Calculated properties

According to RS-DDH, Cs2PbCl4Br2 (I4/mmm) (on the lattice of Cs2GeCl4Br2) has a theoretical band-gap energy of 3.17 eV. At the r2SCAN+SOC level, HfZrPd4 (Cmmm, #65) shows a theoretical band-gap energy of 0.00 eV. At the AM05 level, LuSbO4 (C2/c, #15) shows a theoretical band-gap energy of 2.28 eV. At the GW (G0W0 from r2SCAN) level, BaSr2Y4O9 (R3, #146) shows a theoretical band-gap energy of 5.10 eV. At the HISS+SOC level, Lu4S4TeSe (C2/m) shows a theoretical band-gap energy of 2.87 eV. At the SCAN+rVV10 level, LaRu2Ge2 (I4/mmm) shows a theoretical band-gap energy of 0.00 eV. At the GGA-PBEsol level, V2MoPd (P4/nmm, #129) shows a theoretical band-gap energy of 0.00 eV. According to vdW-DF2, GaAl3N2P2 (P3m1, #156) ((0001) biaxial strain, ε = +3%) has a theoretical band-gap energy of 0.00 eV. According to DD-RSH-CAM, CdZnSi2Sb2P2 (C2, #5) has a theoretical band-gap energy of 0.91 eV. According to HSE, TaTiSi (P-62m) has a theoretical band-gap energy of 0.00 eV. According to HSE12s, SrAuH3 (R3m) (on the lattice of BaAuH3) has a theoretical band-gap energy of 1.92 eV. At the WC level, CsMgCuSe2 (Cmme, #67) shows a theoretical band-gap energy of 2.07 eV. According to HSE, Ag2MnPbSe4 (I-42m, #121) has a theoretical band-gap energy of 0.00 eV. At the r²SCAN level, B19 VPt (uniaxial strain ∥ [010]: -0.8%) shows a theoretical band-gap energy of 0.00 eV. At the HSE level, Sr2TiPbO6 (Fm-3m, #225) shows a theoretical band-gap energy of 3.42 eV. According to HSE, MgHg3Se3Te (Pmm2, #25) has a theoretical band-gap energy of 0.42 eV.